First-principles data

CeTe3, freestanding sheet, +2% biaxial strain in its plane by HSE06 (remark: doubtful: this k-mesh is coarse for a metal) => work function 5.20 eV
MnPt5Ni6 (P4/mmm, tetragonal), +2% biaxial strain in the (001) plane by r²SCAN => DOS within ~0.4 eV of EF 0.932 states/eV per atom, spin polarization P close to the Fermi level -56.54 %, largest atomic spin magnetic moment 3.751 μ_B, energy difference ΔE with respect to the unstrained lattice 5.571 meV/atom, average in-plane stress (σxx + σyy)/2 (tensile > 0) 3.056 GPa